Computed values

TiAgCuAl (P4mm, No. 99), neutral Al antisite on the Ag site, supercell size: 32 atoms by r2SCAN → electronic density of states near the Fermi level (within about 0.4 eV) 0.598 states/eV per atom
Ba2ZnBi2 (Cmc2_1, No. 36), Te incorporated on the Bi sublattice (8-fold site), 1/12 substitution by PET-MAD-S 1.6 (machine-learned potential) → energy of substitution -1.64 eV